EAM (force field) predicts that CuAgAl12 (space group C2/m) has a bulk modulus of 86 GPa.
SevenNet-l3i5 (machine-learned potential) gives LaYSbBi (space group R3m) a bulk modulus of 52 GPa.
PBEsol predicts that Sr2Cu2Zn (space group Immm) has a bulk modulus of 33 GPa.
PBEsol gives PdZn5 (space group P-62m) a bulk modulus of 120 GPa.
HSE06 gives SrCaAs2P4 (space group P1) a bulk modulus of 49 GPa.
PET-MAD-S 1.6 (machine-learned potential) predicts that Ti4Ta3MoC6 (space group P1) has a bulk modulus of 202 GPa.
PBEsol gives NiPS (space group P21/c) a bulk modulus of 140 GPa.
rigid-ion Morse (force field) predicts that Sc2GeO5 (space group I41/amd) has a bulk modulus of 175 GPa.